Computed values

Task: estimate the r2SCAN on HSE06 geometries result for the complex formed by a Ti dopant on a Si site and a Si monovacancy (Ti_Si–V_Si) in 4H-silicon carbide (P6₃mc) (4H polytype, charge -2, spin 1, on the hexagonal site of Si and the quasi-cubic site of Si, about Cs symmetry, nucleus: Si with 4 C at 1.83 to 1.91 Å, 1.83 Å from the atom with the most spin, mean of 2 alike, the highest in isotropic coupling's size of 3 such) (remark: the isotropic part lacks core polarization).
Answer: ²⁹Si Fermi contact term 12.6 MHz and anisotropic part b of the silicon-29 hyperfine interaction (where A∥ = a + 2b) 0.10 MHz

Task: estimate the GGA-PBEsol result for the band of the bend of SiH bonded to two Ge and Si (2 modes per cell) at the reacting site after the step SiH4(g) → SiH3* + H* (at the two atoms of one dimer (bare Si and bare Si)) on clean Si0.25Ge0.75(001)-2×1 (lateral cell size 2.5 nm²) (remark: not checked against measurements; the product may have lower forms).
Answer: integrated IR absorption intensity per cell, polarised along the surface normal 0.1 km/mol

Q: What does harmonic transition-state theory on rev-vdW-DF2 give for the elementary step SiBrCH₃* → CH₃* + SiBr* over the Si termination of hexagonal MoSi₂(101̄1) (remark: this method missed its lab check on barriers)?
A: The lg(k_fwd/s⁻¹) at 200 °C is 0.3, the lg(k_fwd/s⁻¹) at 300 °C is 2.5, the lg(k_fwd/s⁻¹) at 400 °C is 4.0 and the lg(k_rev/s⁻¹) at 300 °C, site-normalised, unit coverages is 0.6.

Q: What does r2SCAN+rVV10 give for HfCl4 adsorbed on TiN(111), with a full layer of NH in the places of the next N (coverage 1.08 per nm², intact) (remark: not checked against measurements; an idealized termination)?
A: The adsorbate binding energy Eb (more negative = stronger binding) is -1.57 eV.

Task: estimate the r²SCAN result for a Ga atom (neighbours O at 1.84, 1.85 and 1.89 Å; H at 1.58 Å; nearest metal Zn at 3.01 Å; 1.58 Å from the defect) at an O vacancy holding one H (charge -1; as H on metal; the missing O was bonded to 2 In and 1 Ga; nearest metals Ga at 2.0 Å, In at 2.6 Å, In at 2.9 Å, Ga at 2.9 Å and Zn at 3.3 Å) in InGaZnO₄ (amorphous, low density, 5.53 g/cm³) (remark: not checked against measurements; a learned potential made the glass; metals trap two of the electrons, and in HSE06 such forms are almost never as stable as charge +1; without the cell's charged background, about 0.2 eV higher per unit of positive charge; with the core hole its sign may differ).
Answer: initial-state ΔBE(Ga 1s) vs. the Ga mean in the defect-free film -0.04 eV and Ga 1s binding energy shift in the initial-state approximation, relative to the same atom without the defect 0.26 eV

Q: What does LDA give for the polar Pca2₁ phase of ZrO₂ with 12.5 cat.% Ti (coherently strained (111) film, 0% biaxial, disorder represented by one Zr₂₈Ti₄O₆₄ quasirandom cell, single ferroelectric domain, 1-axis long, 3-axis parallel to the fluorite-referenced polarization) (remark: not checked against measurements)?
A: The stiffness matrix element C11 is 359 GPa, the stiffness matrix element C22 is 382 GPa, the stiffness matrix element C33 is 362 GPa, the stiffness matrix element C23 is 122 GPa, the stiffness matrix element C13 is 102 GPa and the stiffness matrix element C12 is 143 GPa.

Q: What does ωB97M-V//ωB97X-D3(BJ) give for gaseous Ge2H6 (name: digermane)?
A: The vertical ionization potential is 10.28 eV.

Task: estimate the PBE0-D3(BJ)//ωB97X-D3(BJ) result for the dissociation of HfOBr₂ into HfBr₂ and O in the gas phase (remark: not checked against measurements).
Answer: bond dissociation energy D_0 7.23 eV

Task: estimate the ωB97X-D3(BJ) result for the initial complex formed between ScCl₃ and N₂H₄ in the gas phase before protolytic cleavage to Sc(NH₂NH)Cl₂ and HCl (spin-zero state).
Answer: r_H–Cl (bond formed during the reaction) 2.82 Å and Mayer bond order (MBO) of the H–Cl bond created during the reaction 0.03

Q: What does HSE06-D3(BJ)//r2SCAN+rVV10 give for the reaction Al* + 3 F* + 2 NMe3(g) → Al vacancy + AlF3(NMe3)2(g) at a top Al atom (originally bonded to 3 O and 3 F) on fluorinated α-Al2O3(0001), with 15.3 F per nm² (1.37 nm² cell) (remark: not checked against measurements)?
A: The net reaction energy per atom removed is 1.67 eV.

Task: estimate the rev-vdW-DF2 result for the reaction MoCp(CO)2(NO)* → Mo(CO)2(NO)* + (Cp)* on Mo(110) precovered with 11.4 H per nm² (simulation cell of 1.75 nm² in the surface plane) (remark: this method missed its lab check on clean surfaces' barriers; DFT didn't follow the whole path).
Answer: transition-state energy relative to the gas-phase reactant -1.02 eV

Task: estimate the ωB97M-V//ωB97X-D3(BJ) result for dissociative ionization of gaseous FeBr₂(CO)₂ by electron impact to give FeBr₂(CO) + CO⁺ + 2 e⁻ (remark: not checked against measurements).
Answer: 0 K thermochemical limit for the reaction 14.73 eV

Task: estimate the LDA result for TiO₂ in its rutile form ((110) film clamped to the lattice of RuO2, space group Cmm2, the ideal rutile cell's axes a ≤ b) (remark: not checked against measurements).
Answer: lattice constant a 4.462 Å, unit-cell dimension b 4.462 Å, unit-cell edge length c 3.077 Å, V per formula unit 30.64 Å^3 and largest absolute difference between a cell angle and 90° 0.8 degrees

Task: estimate the PBE0-D3(BJ)//ωB97X-D3(BJ) result for the gas-phase dissociative ionization e⁻ + Ir(CO)(PMe3) → Ir(PMe3)⁺ + CO + 2 e⁻ (remark: not checked against measurements).
Answer: 0 K thermochemical limit for the reaction 9.05 eV

Q: What does one-shot HSE06 on r2SCAN+rVV10 orbitals and geometries give for a vacuum-separated Hf₀.₅Zr₀.₅O₂ (1̄01) slab containing 8 cation layers and constructed from the monoclinic structure (space group P21/c) (alternating planes of hafnium and zirconium, subjected to a biaxial strain of +1.5%, pristine surfaces) (remark: not checked against measurements)?
A: The surface energy (mean of both faces, relative to the equally strained crystal) is 1.3 J/m2, the E_rel (ref. bulk m-phase, P21/c, at zero strain) is 401.9 meV per cation and the ΔE_bulk of the parent crystal at the same strain vs. the strain-free m-phase (P21/c) is 23.8 meV per cation.

Q: What does transition-state theory on rev-vdW-DF2//r2SCAN+rVV10 give for HfI4 adsorbed on a full inhibitor layer of pyridine (bound by pyridine → C5H4N* + ½ H2; 4.7 per nm²), less one molecule per cell, on clean copper (111) surface (1.48 nm² supercell, gas pressure 10 Pa) (remark: not checked against measurements; the inhibitors move aside, over an unknown barrier; with estimated vibrations)?
A: The log10 of the equilibrium fractional coverage by the intact molecule at 250 °C, ignoring reactions is -4.0.

Task: estimate the r2SCAN+rVV10 result for HfCp(NMe2)3 adsorbed on amorphous Si2N2O with 1.7 NH2, 3.4 OH and 3.4 NH per nm² (intact molecule, surface coverage 0.85 nm^-2) (remark: not checked against measurements; one small patch, and a learned potential made the glass; the surface is metastable, as it has a lower form).
Answer: adsorbate binding energy Eb (more negative = stronger binding) -0.98 eV

Q: What does PBEsol (partly with r2SCAN force constants) + T-matrix and Boltzmann transport give for interstitial Fe in C (Fd-3m) (charge -2, no free-carrier scattering, 1e20 defects/cm³) (remark: the same calculation in r2SCAN missed its lab check on dopants that give free carriers; from a small supercell, whose images affect the defect strongly)?
A: The κL at 200 K is 784 W/(m K), the κL at 400 K is 337 W/(m K) and the κL at 600 K is 292 W/(m K).

Task: estimate the GGA-PBEsol result for the band of the Si-O stretch of O bonded to two Si (mixed with the O-Si stretch of SiH3 bonded to O; umbrella of SiH3 bonded to O; one mode per cell) at the reacting site before the step O-H* + O-SiH3* → (O)2SiH2* + H2 (earlier: SiH3(NiPr2) binds at O-H and loses NiPr2 as HNiPr2) on amorphous SiO₂ slab bearing 4.1 OH per square nanometer of surface (lateral cell size 1.5 nm²) (remark: one small patch, and a learned potential made the glass).
Answer: average length of the stretching bonds 1.643 Å

Q: What does r2SCAN with spin–orbit coupling + Boltzmann transport with a constant mean free path give for SnAuLi (P6₃/mmc) (r2SCAN-relaxed structure) (remark: the same calculation in r2SCAN missed its lab check)?
A: The ordinary RH (B ∥ a, B → 0, 295 K) is 0.469 ×10⁻¹⁰ m³/C, the low-field ordinary RH (295 K, H ∥ c) is 5.24 ×10⁻¹⁰ m³/C and the ordinary RH at 295 K (low-field limit, directional average, negative if electron-like) is 2.06 ×10⁻¹⁰ m³/C.

Task: estimate the ωB97X-D3(BJ) result for gaseous HfBr4⁻ (doublet, anion of: hafnium tetrabromide).
Answer: ZPE 0.073 eV, lowest harmonic vibrational wavenumber 35 cm-1 and maximum harmonic vibrational wavenumber 235 cm-1

Q: What does HSE06 on r2SCAN geometries give for a Ga atom (with a share of the trapped electrons; neighbours O at 1.85, 1.91 and 1.95 Å; nearest metal In at 2.75 Å; 1.55 Å from the defect) at an O vacancy (charge 0; the missing O was bonded to 2 In, 1 Ga and 1 Zn; nearest metals Ga at 1.6 Å, In at 1.7 Å, Zn at 2.1 Å, In at 2.5 Å and In at 3.5 Å) in amorphous In-Ga-Zn oxide (In:Ga:Zn = 2:3:1) (remark: such values missed their lab check; a learned potential made the glass)?
A: The gallium-71 quadrupolar coupling C_Q is -14.8 MHz and the asymmetry ηQ of the quadrupole coupling tensor is 0.30.

Q: What does r2SCAN+rVV10//rev-vdW-DF2 give for CH3CH2CH2C adsorbed on Sc/Si-terminated ScSi(010) (axes c < a < b) (remark: the same calculation in rev-vdW-DF2 missed its lab check; the program warned about an electronic state)?
A: The energy of formation from CH₄(g) and H₂(g) is 3.46 eV.

Task: estimate the CCSD(T)//ωB97X-D3(BJ) result for the gas-phase dissociative ionization e⁻ + InMe(OMe) → InMe⁺ + OCH3 + 2 e⁻ (remark: not checked against measurements).
Answer: 0 K thermochemical limit for the reaction 9.28 eV